First-principles data

Al in Fm-3m, (111) surface, 13.8 Å film by r²SCAN => mean nearest-neighbour (NN) spacing 2.824 Å, geometric slab thickness excluding atomic radii 11.60 Å, shortest interatomic distance 2.824 Å
CSi3 in P3m1, trigonal, (11-20) facet, 6.8 Å film by MEAM (force field) => surface energy σ 1.91 J/m^2
TiSSe in P3m1, trigonal, substitutional Cl impurity at the Se site (site 3 of 3), 1 in 12 by PBE+D3(BJ) => ΔE_sub -0.84 eV
indium gallium aluminum arsenide (In2Ga3AlAs6) in P1, triclinic, neutral As antisite on the In site (site 2 of 2), 24-atom cell, from the pure elements by MACE-MPA-0 (machine-learned potential) => formation enthalpy 1.29 eV